{"formula": "SrAl2Si2", "sg": "P-3m1", "case": "(10-11) surface, 13.0 Å film", "xc": "DFT-PBEsol", "E_vac − EF [eV]": 3.61}
{"formula": "CuSnO₂", "case": "2D sheet", "xc": "DFT-PBE", "remark": "doubtful", "E_vac − EF [eV]": 5.20}
{"formula": "PbSi₄C₄Sn", "sg": "R3m", "case": "2D sheet, 1-layer-thick film", "xc": "DFT-PBE", "remark": "doubtful", "E_vac − EF [eV]": 4.72}
{"formula": "MoP (molybdenum phosphide)", "sg": "P6₃/mmc", "case": "(101̄0) slab, thickness t = 5.5 Å", "xc": "DFT-PBEsol", "E_vac − EF [eV]": 4.78}
{"formula": "CoAgCu₂", "sg": "P6̄m2", "case": "(112̄0) slab, thickness t = 7.8 Å", "xc": "DFT-r2SCAN", "E_vac − EF [eV]": 4.31}
{"formula": "beta-iron monoboride", "case": "(001) slab, thickness t = 5.9 Å", "xc": "DFT-r2SCAN", "remark": "doubtful", "E_vac − EF [eV]": 4.67, "measured": "FeB (Pnma): work function = 3.6 eV"}
{"formula": "WMoSi2", "sg": "P-3m1", "case": "(10-10) surface, 10.7 Å film", "xc": "PW91", "E_vac − EF [eV]": 4.73}
{"formula": "RuNiAl₂", "sg": "P4/mmm", "case": "(110) slab, thickness t = 8.4 Å", "xc": "DFT-PBE", "E_vac − EF [eV]": 4.79}
{"formula": "VCoSi", "sg": "Pnma", "case": "(100) slab, thickness t = 5.9 Å", "xc": "RPBE", "E_vac − EF [eV]": 4.49}
{"formula": "Te (tellurium)", "sg": "P3₁21", "case": "(0001) slab, thickness t = 8.0 Å", "xc": "r2SCAN+D3(BJ)", "E_vac − EF [eV]": 4.67, "measured": "Te (hexagonal, P3121): work function = 4.95 eV"}
{"formula": "SnP", "sg": "I4mm", "case": "(100) surface, 11.6 Å film", "xc": "PW91", "E_vac − EF [eV]": 4.69}
{"formula": "TaNb₂Se₆", "sg": "C2/m", "case": "2D sheet, 1-layer-thick film", "xc": "vdW-DF-cx", "E_vac − EF [eV]": 5.13}